DFT results

ordered AuGaTe1.5Se0.5 (No. 5)
functional: PBEsol
remark: doubtful: the cell and its end members may not have kept one structure
mixing energy relative to AuGaTe2 and AuGaSe2 in the I-42d structure: 7.667 meV atom⁻¹